Simulation summary

compound; symmetry; case; functional; remark; result
CH3CH2CHC on Al-terminated Ni2Al3(10-11); -; -; rev-vdW-DF2; this method missed its lab check; formation energy w.r.t. CH4(g) + H2(g) 2.73 eV
EtCp overlayer on the (100) face of rhodium; -; 1.16 nm² cell; r2SCAN+rVV10//rev-vdW-DF2; not checked against measurements; "ΔE_f per adsorbate at 0.9 nm^-2 vs. CH4(g) and H2(g), mean 4.70 eV; ΔE_f per adsorbate at 1.7 nm^-2 vs. CH4(g) and H2(g), mean 4.74 eV; ΔE_f per adsorbate at 2.6 nm^-2 vs. CH4(g) and H2(g), mean 4.96 eV; ΔE_f per adsorbate at 3.4 nm^-2 vs. CH4(g) and H2(g), mean 5.38 eV"
RuSi; Pm-3m; Ni_Si defect, rich limits set by the pure elements or spontaneous vacancies, ignoring other compounds; r2SCAN meta-GGA; "not checked against measurements; may not be converged with the cell's size"; "Ni impurity formation energy in the Ru-rich limit, referenced to bulk Ni 0.49 eV; Ni impurity formation energy in the Si-rich limit, referenced to bulk Ni 0.76 eV"
HBr* decomposition into Br* + H* on aluminum/scandium-terminated Al3Sc(111) with 8.6 Br per nm² already adsorbed; -; 1.16 nm² cell; rev-vdW-DF2; the barrier may be too low, as DFT didn't follow the whole path; "d_TS(Br-H), breaking bond 2.00 angstrom; magnitude of the TS imaginary frequency with the slab atoms held fixed 564 1/cm; q_Bader(ads) at the TS -0.85 e; ZPE difference between transition state and initial state -0.07 eV"
amorphous gallium-zinc oxide (2:1 Ga:Zn); -; Ga atom (bonded to 4 O at 1.81 to 1.88 Å), defect-free, quenched sample 4; LAK on r2SCAN geometries; "such values missed their lab check; a learned potential made the glass"; nuclear quadrupole coupling constant C_Q of ⁷¹Ga -17.4 MHz
m-HfO₂; -; Tc substitutional on Hf, charge -1, spin 1, about C1 symmetry, nucleus: Tc with 6 O at 2.00 to 2.23 Å, part of the defect and with the most spin; PBEsol on HSE06 geometries; not checked against measurements; quadrupole coupling constant C_Q of ⁹⁹Tc -50.6 MHz
Ti2N; P4_2/mnm; Sc diffusion by exchange with a vacancy, on Ti's site, paired with a vacancy of Ti; RPBE on r2SCAN geometries; the same calculation in r2SCAN missed its lab check; E_a for diffusion at constant c_v 2.16 eV
glassy ZrF4; -; top Zr atom (originally bonded to 6 F) carrying 1 I (the surface has 1 F fewer), 1.39 nm² cell; r2SCAN+rVV10; one site of one small amorphous model; "Bader charge q of the zirconium atom 2.70 e; distance the Zr atom is displaced outwards 0.00 angstrom; minimum Zr-surface bond length 2.02 angstrom; CN of Zr to the surface (remaining bonds, excluding ligands) 5"